Simulation summary

| formula | symmetry | functional | mean electron mass [m_e] |
|---|---|---|---|
| Be3Zn3S2Se4 | Cm | GGA-PBEsol | 0.21 |
| AlSiTe | R-3m, #166 | rVV10 | 0.30 |
| Sr2GeI6 | R-3m, #166 | LDA | 0.34 |
| magnesium indium telluride (MgIn2Te4) | P-42m, #111 | GGA-PBEsol | 0.12 |
| K2SCl6 | Fm-3m | HLE17 | 0.80 |
| ZrSeS4 | P2/m, #10 | r2SCAN+D3(BJ) | 0.23 |
| CsCa4As3 | P4/mmm | GGA-PBEsol | 0.35 |
| AgCuHgSiS4 | I-4, #82 | GGA-PBEsol | 0.11 |
| LaLu3Se4F4 | Imm2, #44 | r2SCAN+D3(BJ)-ATM | 0.38 |
| ZnSc2SnN4 | I-4, #82 | TM | 0.47 |
| Li2GeN2 | I4/mmm, #139 | r²SCAN | 0.43 |
| RbPtO6I | P312, #149 | WC | 1.77 |
| ordered AlAs0.25P0.75 | Amm2, #38 | GGA-PBEsol | 0.30 |
| ScCd2BiO6 | R3, #146 | LDA | 0.24 |
| MgAg2SnS4 | I-42m, #121 | vdW-DF3-opt1 | 0.11 |
| PbB2SnO6 | R-3, #148 | r²SCAN | 0.52 |